Calculated properties

crystal	method	remark	result
adatom of Mo on free-standing monolayer MoS2 (2H) under 2% biaxial compression	r²SCAN+rVV10	the same atoms are lower as another defect; not checked against measurements	E_f(q = 0), μ_Mo = μ(bcc Mo) 4.91 eV; E^f(q = 0) at the Mo-rich limit 4.91 eV; E^f(q = 0) at the S-rich limit 7.64 eV
single O atom adsorbed on a free-standing 2H-WSe2 monolayer at +4% biaxial strain	r²SCAN+rVV10	the same atoms are lower as another defect; not checked against measurements	formation energy of the neutral defect relative to gas-phase O2 0.34 eV
substitutional Cu on the Mo site in freestanding 2H-MoTe2 monolayer	rev-vdW-DF2	not checked against measurements	neutral defect formation energy E_f with respect to fcc copper and bcc molybdenum 3.32 eV
(CN)_S in free-standing monolayer 2H-WS2	rev-vdW-DF2	a lower bound, as the guest's own compounds aren't counted; not checked against measurements	E_form (neutral), W-rich, C from graphite and N from N2(g) 2.43 eV; E_form (neutral), S-rich, C from graphite and N from N2(g) 3.68 eV
substitutional point defect As_B in an unsupported h-BN monolayer	rev-vdW-DF2	depends on the cell's size; a lower bound, as the guest's own compounds aren't counted; not checked against measurements	E_form (neutral, B-rich, solid As reservoir) 3.98 eV; E_form (neutral, N-rich, solid As reservoir) 1.43 eV
Zr_Mo with an adjacent Se vacancy in freestanding single-layer 2H-MoSe2	r²SCAN+rVV10	not checked against measurements	formation energy when neutral (from hcp Zr, bcc Mo and solid Se) 1.81 eV